- ZnAlF5·2H2O (Imma, no. 74): r²SCAN ε_inf 2.10, ionic permittivity 5.05, refraction index 1.45, linear birefringence 0.040, reflectivity below the band gap 0.034, high-frequency polarizability α∞ 7.71 Å³ per formula unit
- Mg5Se4S (Immm, no. 71): HSE ε_inf 5.64, refraction index 2.37, linear birefringence 0.003, reflectivity below the band gap 0.166, high-frequency polarizability α∞ 28.9 Å³ per formula unit